iridium germanide (Ir₈Ge) (I4/mmm, No. 139) by OFR2 => DOS near EF (about ±0.2 eV) 1.172 states/eV per atom
3R-NbS₂ (R3m, No. 160), at 4 GPa by MS2 => DOS near EF (about ±0.2 eV) 0.876 states/eV per atom, Fermi-surface average of vF 2.495 10⁵ m/s
intermetallic TaTiCu (P4/nmm, No. 129), constrained to the HfTiCu lattice by r2SCAN => DOS near EF (about ±0.2 eV) 1.160 states/eV per atom
Nb3WCN2 (Imm2) by WC => DOS near EF (about ±0.2 eV) 0.365 states/eV per atom